Computed values

compound, space group, system, theory, remark, result
Mo2Se6W, "P3m1, No. 156", -, r²SCAN and r²SCAN+rVV10, signs depend on the cell's orientation, ionic Pockels coefficient r33 0.02 pm/V; ionic Pockels coefficient r22 0.03 pm/V; ionic Pockels coefficient r51 0.01 pm/V; ionic Pockels coefficient r13 0.00 pm/V
HgAsP, P3m1, -, HSE06 with spin–orbit coupling, -, intrinsic Seebeck coefficient along the a axis at 300 K -1071 uV/K; intrinsic Seebeck coefficient along the a axis at 600 K -547 uV/K; intrinsic Seebeck coefficient along the a axis at 900 K -362 uV/K; Seebeck tensor component Scc at 300 K without doping 672 uV/K; Seebeck tensor component Scc at 600 K without doping 378 uV/K; Seebeck tensor component Scc at 900 K without doping 262 uV/K
Dy2O7Ru2, "Fd-3m, No. 227", -, PBEsol+U, -, static relative permittivity 20.0
MoS6Se2W3, "P-6m2, No. 187", -, r²SCAN+rVV10 and r²SCAN, signs depend on the cell's orientation, "piezoelectric polarisation per unit strain, e22 -0.04 C m⁻²"
Ba3Se2Te, "P-3m1, No. 164", -, r²SCAN+rVV10, -, mass-specific isochoric heat capacity at 298 K 0.211 J/(g K)
AlCaO4Y, "I4mm, No. 107", electron carriers, HSE06 with spin–orbit coupling, -, thermoelectric power (TEP) at 600 K with doping of 1e+18 per cubic centimetre -514 uV/K; thermoelectric power (TEP) at 600 K with doping of 1e+19 per cubic centimetre -318 uV/K; thermoelectric power (TEP) at 600 K with doping of 1e+20 per cubic centimetre -139 uV/K
WAlB, Cmcm, -, DFT-r2SCAN, -, electrical resistivity at 300 K 20.0 uOhm cm
MoN2Zn, "P63/mmc, No. 194", -, r²SCAN with spin–orbit coupling, "The undoped crystal's own electrons and holes change the coefficient by 10 μV/K or more up to 10¹⁹ per cm³ at 600 K and up to 10¹⁹ at 900 K, and the second set's often at heavier doping and lower temperature too. Those values, of which some even have their sign reversed, hang on the gap, and on giving electrons and holes the same relaxation time. r2SCAN usually makes a gap too narrow. HSE06 gives these bands a gap of 0.98 eV", thermoelectric power of the undoped crystal at 300 K with density-of-states scattering 347 uV/K; thermoelectric power of the undoped crystal at 600 K with density-of-states scattering 200 uV/K; thermoelectric power of the undoped crystal at 900 K with density-of-states scattering 156 uV/K